First-principles data

| compound | space group | method | film strain on (001) diamond for the best lattice match with symmetry preserved [%] | area of the smallest commensurate cell on diamond(001) with at most 2% strain [Å²] | misfit strain for the best simple symmetry-preserving match to diamond(001) [%] | lattice-mismatch strain for the best simple fit to a diamond(001) substrate [%] |
|---|---|---|---|---|---|---|
| ZrReSi | P4/nmm | r2SCAN meta-GGA | 7.1 | 57 | 7.1 | 7.1 |
| tetragonal YPa2C3 | I4/mmm | r2SCAN meta-GGA | 1.7 | 13 | 1.7 | 1.7 |